Simulation summary

r2SCAN+rVV10 predicts that KCl3 (P21) has a net magnetic moment of 0.00 μB per atom.

DFT (r2SCAN) predicts that YbTl (Pm-3m) has a net magnetic moment of 0.00 μB per atom.

r2SCAN+rVV10 gives K1 Sb1 Sn2 Te1 (R3m) a net magnetic moment of 0.00 μB per atom.

r2SCAN+rVV10 predicts that Bi2 Pb2 Sr1 (R-3m) has a net magnetic moment of 0.00 μB per atom.

r2SCAN+rVV10 gives Ba2InO3Cl (P4/nmm) a net magnetic moment of 0.00 μB per atom.

hybrid DFT (HSE06) gives Ba1 O4 Sn1 Sr1 (I4mm) a net magnetic moment of 0.00 μB per atom.

DFT (r2SCAN) predicts that Ge3 Ir2 Lu3 (Cmcm) has a net magnetic moment of 0.00 μB per atom.

DFT (r2SCAN) predicts that In1 K1 O6 Se2 (P-3) has a net magnetic moment of 0.00 μB per atom.